First-principles data

O vacancy with 2 of its neighboring O swapped for 2 N, near the a-Al₂O₃/a-InGaZnO₄ interface, 6.4 Å into the a-InGaZnO₄ from interface 1
functional: HISS
remark: one site in one model; a nearby site is lower; a lower state of another sort isn't counted; includes a wider rearrangement of the stack; an unsure charge correction; the same calculation in HSE06 missed its lab check
transition level above valence band of amorphous InGaZnO4 (+6/+5): 1.60 eV